First-principles data

## gaseous GeH2(PH3), name: dihydrido(phosphine)germanium
binary-encounter-Bethe (BEB) theory on G0W0 levels//ωB97X-D3(BJ) results
remark: not checked against measurements
electron energy at the ionization cross section maximum: 54 eV

## gaseous SiMe2(iPr), name: isopropyldimethylsilicon
binary-encounter-Bethe (BEB) theory on G0W0 levels//ωB97X-D3(BJ) results
remark: not checked against measurements
electron energy at the ionization cross section maximum: 68 eV